First-principles data

We ran DD-r2SCAN on Hf-site Mg (Mg_Hf) in HfO2 (Pca2_1) (N↑ − N↓ equivalent to 1 μB at q = +1 and 0 μB at q = 0, higher-lying local minimum at q = 0) (remark: the same atoms are lower as another defect; such values missed their lab check) and found that its vertical optical emission energy, conduction band to defect, charge +1 before capture is 4.01 eV, its E_opt (vertical), electron photoionization to the conduction band from charge 0 is 6.81 eV, its vertical transition energy for radiative hole capture, initial charge state 0 is 0.07 eV and its vertical absorption energy for exciting a valence band electron to the defect at charge +1 is 2.87 eV.